DFT results

1. cubic Mn8 Si1 V7 [Pm-3m]: r2SCAN, under hydrostatic pressure hydrostatic bulk modulus 95 GPa
2. tetragonal As2 Se1 Zn4 [P-4m2]: r2SCAN+rVV10 calculated density 5.65 g/cm^3, energy above the convex hull of competing phases 11 meV/atom, E_coh per atom 2.59 eV per atom